Ti2InN [P63/mmc], (10-10) surface, 5.3 Å film by DFT (LDA) => density of states within about 0.2 eV of the Fermi energy 0.922 states/eV per atom
anatase-type ZrO₂ (110) surface, d_slab = 4.2 Å by MACE-MPA-0 (machine-learned potential) => surface energy γ 1.56 J m⁻²; vs experimental value: ZrO2 (phase not stated): mean surface energy 0.6 J/m²
Ta₄CN (010) surface [C2/m], d_slab = 7.7 Å by DFT (r2SCAN) => surface energy γ 3.35 J m⁻²
AgCu₅ [P4/mmm], neutral Cu-on-Ag antisite, 54-atom simulation cell by N12 => density of states within about 0.4 eV of the Fermi energy 0.277 states/eV per atom